Computed values

Calculations on Bi2 Ga2 Te5 (No. 164) with MACE-MPA-0 (machine-learned potential) (remark: doubtful: it includes the strain energy of another functional's geometry) yield an E_form of -0.3 eV/atom.